* C₅NV₃Zr₃ (space group No. 123): MACE-MPA-0 (machine-learned potential) formation energy from the elements -0.58 eV atom⁻¹
* In₂N₂Zr (space group No. 166): HSE06+D3(BJ) formation energy from the elements -0.62 eV atom⁻¹
* Al₂GaPtSr₂ (space group No. 187): HSE06 (remark: doubtful: it includes the strain energy of another functional's geometry) formation energy from the elements -0.61 eV atom⁻¹
* ZnCd3Sb8 (space group P1): PET-OMat-S (machine-learned potential) formation energy from the elements 0.01 eV atom⁻¹
* Na3InP2O8 (space group C2/m): r2SCAN formation energy from the elements -2.38 eV atom⁻¹
* MnN₂Ni₅Sn₂ (space group No. 139): PBEsol formation energy from the elements -0.13 eV atom⁻¹
* F₃FrK₂ (space group No. 164): PBEsol+SOC (remark: doubtful: it includes the strain energy of another functional's geometry) formation energy from the elements -2.65 eV atom⁻¹
* Au2Ag8InSb (space group C2/m): MACE-MPA-0 (machine-learned potential) formation energy from the elements -0.04 eV atom⁻¹